Within ωB97M-V/SMD//B3LYP-D4 with no outer waters, the aqueous [AuCl3(OH)]⁻ ion (SP-4 geometry, singlet spin state) is found to have a Wiberg bond order from Au to Cl of 0.45 and a Wiberg bond order from Au to hydroxide of 0.45. Within ωB97M-V/SMD//B3LYP-D4 with no outer waters, the aqueous [AuCl2]⁻ ion (linear, S = 0) is found to have a Wiberg bond order from Au to Cl of 0.43. Within ωB97M-V/SMD//B3LYP-D4 with no outer waters, aqueous [AuCl2(H2O)2]⁺ (square planar, singlet) is found to have a Wiberg bond order from Au to Cl of 0.62 and a Wiberg bond order from Au to water of 0.26. aqueous [AuCl4]⁻ (square planar, singlet) was studied in ωB97M-V/SMD//B3LYP-D4 with no outer waters, where its Wiberg bond order from Au to Cl equals 0.45.